Calculations on ordered Sn0.8Ge0.2S (I4) with LDA yield a calculated band gap of 0.54 eV. With mTASK, we obtain for K2PdSe2 (Immm) a calculated band gap of 1.60 eV.